First-principles data

anatase-type TiO2 with a clean exposed (101) plane, ordered monolayer of the carboxylic acid C9H18O2 (R-COOH → RCOO* + H*, R = octyl, H* on a surface anion), 5.17 molecules per nm², 2 per cell / rev-vdW-DF2 / no. of gauche bonds in tails 0 per cell / ⟨N_bonds⟩ (molecule–surface) 1 per molecule / mean O_ads–Ti_surf bond length 1.96 Å
ruthenium metal [P63/mmc], C hopping between interstitial positions, in the fastest direction, along [001] / RPBE + harmonic transition-state theory on rescaled r2SCAN geometries and vibrations (remark: the same calculation in r2SCAN missed its lab check on diffusivities) / log₁₀ D (D in m²/s) at 100 °C -25.4 / log₁₀ D (D in m²/s) at 400 °C -16.8 / log₁₀ D (D in m²/s) at 800 °C -12.8 / effective activation energy of diffusivity, −kB d(ln D)/d(1/T), at 400 °C 1.43 eV / log10 D0 (D0 in m²/s, T = 400 °C) -6.1
Ta(NH2)Br* isomerization to Ta(HBr)(NH)* on ε-TaN(10-11) (N termination) / optB88-vdW//rev-vdW-DF2 (remark: the same calculation in rev-vdW-DF2 missed its lab check; only an estimate, as no saddle converged) / intrinsic activation energy of the surface step, from the adsorbed reactant 2.68 eV
an isolated pair of neutral Ag and Sn atoms, lowest electronic state found, head-on collision, by centre-of-mass energy / scalar-relativistic ωB97M-V (remark: not checked against measurements) / distance of closest approach at 1000 eV 0.717 Å / distance of closest approach at 3000 eV 0.518 Å
gas-phase bond fission of BHF yielding BF + H / B2GP-PLYP-D3(BJ)//ωB97X-D3(BJ) (remark: not checked against measurements) / BDE(0 K) 2.12 eV
amorphous In-Zn oxide (In:Zn = 1:5), O atom (bonded to 3 In; 2.28 Å from the defect) at interstitial H (charge -1; as H on metal; nearest metals Zn at 1.7 Å, Zn at 1.7 Å, In at 2.7 Å, In at 3.0 Å and Zn at 3.0 Å) / LAK on r2SCAN geometries (remark: such values missed their lab check; a learned potential made the glass; usually not the lowest form at this charge) / C_Q(¹⁷O) 4.19 MHz
dissociative electron attachment to gas-phase La(SH) giving SH⁻ and La / CCSD(T)//ωB97X-D3(BJ) (remark: not checked against measurements; spin-contaminated; an atom's spin-orbit lowering may be too small) / minimum energy thermochemically required for the reaction at 0 K 1.49 eV
interstitial hydrogen near the Si4O5N2/Si(001) heterointerface, 8.2 Å into the Si from interface 2, bonded to 2 Si at charge +1, bonded to 1 Si at charge -1 / TASK (remark: one site in one model; shallow levels aren't counted) / stable charge state at the Si VBM 1 e / charge state of lowest formation energy at the Si conduction band minimum -1 e
titanium mononitride [Fm-3m], Cr on Ti's site at the top of the slip by 1/2[1-10] on (110) / RPBE on r2SCAN geometries (remark: not checked against measurements) / segregation energy at the site closest to the fault plane (negative = bound) -0.389 eV
gas-phase ion-pair formation e⁻ + BMe2(NEt2) → BMe(NEt2)⁺ + CH3⁻ + e⁻ / B2GP-PLYP-D3(BJ)//ωB97X-D3(BJ) (remark: not checked against measurements) / minimum energy thermochemically required for the reaction at 0 K 9.68 eV
2×1-reconstructed (100) face of silicon with each row consisting of identically oriented OH–Si–Si–H dimers, band of the bend of SiH bonded to three Si (2 modes per cell) at the reacting site before the step O-H* + HfCl4 → O-HfCl3* + HCl, 1.2 nm² cell / DFT-PBEsol (remark: not checked against measurements; rough, from few k-points) / sum of the two in-plane components of the infrared intensity per cell 540 km/mol
amorphous InGaZnO4 with 6.9 OH per nm², surface Ga atom (bonded to 3 O, and to F of the adsorbate; 1.2 Å below the adsorbate-free surface's top heavy atom) beside reacted HF (split into F (on Ga) and H (on O)), coverage 0.86 per nm² / PBEsol ΔSCF on r2SCAN+rVV10 geometries (remark: its lab check passed, but had no case like this; one small patch, and a learned potential made the glass; the surface is metastable, as it has a lower form; its calibration, in a metal, may not carry over; other products may be lower) / Ga 2p3/2 XPS binding energy referred to the vacuum level of the surface before adsorption and calibrated to a single measured peak 1122.12 eV